With DFT (r2SCAN), we obtain for Re3B4 (P-3m1, #164) a density of 14.46 g/cm³, an energy above competing phases of -1 meV/atom, a cohesive energy of 7.18 eV/atom and a states at Fermi level of 0.28 per eV per atom.
Calculations on La4Ac2CuW2O13Cl5 (P-1, #2) with r²SCAN+rVV10 yield a density of 7.15 g/cm³, an energy above competing phases of 38 meV/atom and a cohesive energy of 6.43 eV/atom.